Computed values

Within r2SCAN+rVV10//rev-vdW-DF2, the step 1,3-cyclohexadiene* → cyclo[CH2CHCHCHCHCH]* + H* on Ru(0001) bearing a precoverage of 2.9 PF3 per nm² (1.02 nm² cell, chd: 1,3-cyclohexadiene) (remark: the same calculation in rev-vdW-DF2 missed its lab check on clean surfaces' barriers; any barrier to entering the layer is left out) is found to have an E_TS relative to the gas-phase reactant of -2.76 eV.
A complex of a Ge atom occupying an Al lattice site and a vacancy on the N sublattice (Ge_Al–V_N) in 2H-aluminum nitride (charge +1, spin 1/2, about Cs symmetry, nucleus: N with 3 Al at 1.90 to 1.92 Å and 1 Ge at 1.93 Å, 1.93 Å from the atom with the most spin, mean of 2 alike) was studied in HSE06, where its isotropic hyperfine parameter A_iso of ¹⁴N equals 14.4 MHz, its ¹⁴N dipolar HFCC A_dip (A∥ = A_iso + 2A_dip) equals 2.55 MHz, its ¹⁴N nuclear quadrupole coupling constant equals 1.79 MHz, its quadrupolar asymmetry parameter η_Q equals 0.04, its integrated spin magnetization in the atom's Voronoi volume equals 0.049 electrons and its spin-up minus spin-down s occupation in the atom's PAW sphere equals 0.005 electrons.
Within RPBE, a Ge dangling bond (backed by three Ge) near the interface of GeO2 on Ge(001) (1.5 Å into the Ge from interface 2, total charge 0, reaction: Ge• + HCl → Ge-Cl + H) (remark: one path at one site in one model; the released atom ends up bonded, not free; an end point may not be fully relaxed; the path dips below its start; the reactants have a lower arrangement; not checked against measurements) is found to have an initial-state energy relative to the isolated neutral dangling bond and gas-phase HCl of 2.07 eV.
Within r2SCAN with HSE06 band edges, an Y atom occupying a Bi lattice site (Y_Bi) in ferroelectric strontium bismuth tantalate (remark: the carriers may be the host's own; a charge may not be stable) is found to have a maximum stable charge state, q_max of 4 e.
Within optB88-vdW//rev-vdW-DF2, atomic F adsorbed on Ir(111) precovered with 23.3 B per nm² (1.03 nm² cell) (remark: the same calculation in rev-vdW-DF2 missed its lab check on clean surfaces; the search may have missed a lower arrangement of the layer) is found to have a binding energy to the surface (negative if bound) of -5.58 eV and a weakening of adsorption relative to the clean surface (positive if weaker) of -1.97 eV.
Within r2SCAN-D4/SMD//B3LYP-D4, the aqueous reaction of H2SO5 with GeH2(OH)-GeH3 (a model cluster for germanium) that oxidizes the Ge–Ge bond (multi-step oxidation pathway, 3 extra explicit waters, 1 mol L⁻¹ pre-associated etchant) (remark: this method missed its lab check) is found to have a product-complex free energy at 25 °C, referenced to the free reactants of -372.1 kJ mol⁻¹.
Within r2SCAN+rVV10 on r2SCAN geometries, Ag interstitial in a-Al2O3 (q = +2, E_F = E_g/2 above the VBM, average of the lowest-energy sites of all cells) (remark: not checked against measurements; a learned potential made the glass; the glass settled further in some cells) is found to have a dissolution energy relative to bulk Ag of 3.51 eV and a solution energy relative to an isolated Ag atom of 0.34 eV.
Within r2SCAN+rVV10//rev-vdW-DF2, the elementary step CH3OH* → CH3* + OH* over Rh(111) in the presence of 3.0 preadsorbed CH2CHCH2 species per nm² (1.01 nm² surface supercell) (remark: the same calculation in rev-vdW-DF2 missed its lab check on clean surfaces' barriers; a lower path, on which other bonds change too, may exist; the slab's lower magnetic state isn't used; it binds differently on the clean surface) is found to have a coverage-induced shift of the transition-state energy from its clean-surface value, both relative to the gas phase of 0.30 eV.
Within transition-state theory on RPBE//r2SCAN+rVV10, the etch step (*N)2SiF2 + HF(g) → (*N)SiF3 + *NH (HF breaking the Si-N back bond, with a neighbouring group of the surface as the proton's relay; once the site has reacted with 1 HF) on β-Si3N4(10-10) with 4.5 NH2 and 4.5 NH per nm² (1.32 nm² cell) (remark: r2SCAN+rVV10 missed its lab check on barriers) is found to have a decadic logarithm of the barrier-crossing frequency per vacant site in s⁻¹ from the gas at 1 Torr and 250 °C of -6.5, a decadic logarithm of the barrier-crossing frequency per vacant site in s⁻¹ from the gas at 1 Torr and 600 °C of -2.7, a log10 of the rate constant in s⁻¹ for reaction from the adsorbed state at 25 °C of -12.6, a log10 of the rate constant in s⁻¹ for reaction from the adsorbed state at 250 °C of -1.8 and a log10 of the rate constant in s⁻¹ for reaction from the adsorbed state at 600 °C of 4.0.
Within r2SCAN, bulk ZnTe (F-43m) in which 1.56% of the tellurium sites are occupied by nitrogen (impurity density 2.8×10²⁰ cm⁻³) (periodically repeated neutral impurity, at the pure host's r2SCAN+rVV10 lattice constants, SOC not included) (remark: not checked against measurements) is found to have an Ω_cell × rms hole–dopant matrix element M_kk′ for k and k′ 0.45 Å⁻¹ apart at 0.14 eV from the band edge of 7 eV Å³.
An O atom (neighbours Ga at 1.88 Å (which has 5 O), Ga at 1.97 Å (5 O), In at 2.14 Å (6 O), In at 2.26 Å (6 O)) in amorphous indium gallium zinc oxide with an atomic ratio of In:Ga:Zn = 2:3:1 (pristine structure from quench run 3, 1 eV line broadening, absolute energy scale set by the measured peak of ZnO) was studied in r2SCAN with half a core hole (remark: not checked against measurements; a learned potential made the glass), where its oxygen K-edge photoabsorption cross section at peak 1 of 4 equals 1.01 Mb, its X-ray absorption cross-section σ at the 2nd of 4 O K-edge peaks equals 1.06 Mb, its O K-edge absorption cross section at the 3rd of 4 peaks equals 0.80 Mb and its O K-edge XAS peak cross-section (peak 4 of 4) equals 0.55 Mb.
Within r2SCAN+rVV10, the band of the umbrella of CH3 bonded to Si (the lower in wavenumber of 2 such; one mode per cell) at the reacting site after the step O-H* + HfCl4 → O-HfCl3* + HCl on TMS-functionalized SiO2(101) (α-cristobalite, 2.4 OTMS and 2.4 OH per nm²) (1.6 nm² supercell) (remark: not checked against measurements; one of several forms of this termination; the product may have lower forms) is found to have an infrared intensity per cell for polarization perpendicular to the surface of 0.9 km/mol.
Within LAK on r2SCAN geometries, a Ga atom (bonded to 5 O; 3.42 Å from the defect) at an O vacancy holding two H (charge 0; as two H on metals; the missing O was bonded to 2 In and 2 Ga; nearest metals Ga at 2.2 Å, Ga at 2.2 Å, In at 2.3 Å, In at 2.8 Å and In at 3.4 Å) in amorphous indium gallium oxide with an atomic In:Ga ratio of 1:1 (remark: such values missed their lab check; a learned potential made the glass) is found to have a C_Q (e²qQ/h) of ⁷¹Ga of -15.1 MHz.
Within HSE06-D3(BJ)//r2SCAN+rVV10 with a ωB97M-V cluster correction, the etch step (*Ge)GeBr3 + HCl(g) → *GeH + GeBr3Cl(g) (HCl breaking the last Ge-Ge back bond; once the site has reacted with 2 Br2) on dimerized Ge(100)-(2×1) with one terminal Ge-Br bond per dimer atom (1.28 nm² supercell) (remark: not checked against measurements; includes the strain of a crowded layer; may include the relief of strain in an etched pit; other bonds change too) is found to have a reaction energy from separated reactants to separated products of -2.01 eV, a ΔE (separated reactants → adsorbed products) of -2.37 eV and a desorption energy E_des of the volatile product of 0.36 eV.
A complex of a C atom occupying an O lattice site and a F atom occupying an O lattice site (C_O–F_O) in hafnium oxide (Pca21) (S = 1/2 center of charge 0 and roughly C1 symmetry, on one O site coordinated by 3 Hf at 2.10 Å on average and another by 4 Hf at 2.18 Å on average) was studied in r2SCAN on HSE06 geometries (remark: this charge is never the stable one; the electron may be partly the host's own), where its summed spin population Σρ(C) equals 0.67 electrons, its summed spin population Σρ(F) equals 0.00 electrons, its summed spin population Σρ(Hf) equals 0.12 electrons and its summed spin population Σρ(O) equals 0.21 electrons.
As on N's site next to Be on Ga's site in wurtzite GaN (P63mc) (charge +1) was studied in r2SCAN (remark: such values missed their lab check, which had only other elements), where its gallium 2p initial-state core-level shift (CLS) in binding energy with respect to the pristine crystal, for the one atom with the lower value among 2 inequivalent types 3.7 Å from the center of the defect equals 0.28 eV and its initial-state Ga 2p core-level binding energy shift relative to the pristine crystal for an atom 3.7 Å from the defect center (higher value of 2 inequivalent site types at that distance) equals 1.16 eV.